{"formula": "Cd3Hg3Se5Te", "sg": "P3m1", "case": "-1% biaxial strain in the (10-10) plane", "xc": "PBEsol", "total energy per atom referenced to zero strain [meV atom⁻¹]": 1.079, "mean in-plane stress (negative in compression) [GPa]": -0.622}
{"formula": "GeO2", "sg": "Pna21", "case": "uniaxial strain ε = -0.5% along [100]", "xc": "PBEsol", "total energy per atom referenced to zero strain [meV atom⁻¹]": 0.045, "uniaxial normal stress (compression negative) [GPa]": -0.186}
{"formula": "GaAlP2", "sg": "R3m", "case": "+1.5% biaxial strain in the (0001) plane", "xc": "N12", "total energy per atom referenced to zero strain [meV atom⁻¹]": 5.335, "mean in-plane stress (negative in compression) [GPa]": 2.952}
{"formula": "CsRbLa2O4", "sg": "P-6m2", "case": "biaxially strained by +3% in the (0001) plane, cell otherwise fixed", "xc": "PBEsol", "total energy per atom referenced to zero strain [meV atom⁻¹]": 22.43, "mean in-plane stress (negative in compression) [GPa]": 5.679}
{"formula": "scheelite-type SrMoO4", "case": "biaxially strained by +4.5% in the (100) plane, cell otherwise fixed", "xc": "PET-MAD-S 1.6 (machine-learned potential)", "total energy per atom referenced to zero strain [meV atom⁻¹]": 26.57, "mean in-plane stress (negative in compression) [GPa]": 5.799}
{"formula": "Sn3Ge8Pb", "sg": "P3m1", "case": "biaxially strained by -2.25% in the (11-20) plane, cell otherwise fixed", "xc": "r²SCAN", "total energy per atom referenced to zero strain [meV atom⁻¹]": 12.98, "mean in-plane stress (negative in compression) [GPa]": -3.563}
{"formula": "CsKAgSb", "sg": "P21/m", "case": "biaxially strained by -3.6% in the (001) plane, cell otherwise fixed", "xc": "vdW-DF-cx", "total energy per atom referenced to zero strain [meV atom⁻¹]": 13.03, "mean in-plane stress (negative in compression) [GPa]": -1.749}
{"formula": "CsKNaSb", "sg": "P-3m1", "case": "uniaxial strain ε = -4.5% along [11-20]", "xc": "PET-OMat-S (machine-learned potential)", "total energy per atom referenced to zero strain [meV atom⁻¹]": 5.780, "uniaxial normal stress (compression negative) [GPa]": -0.970}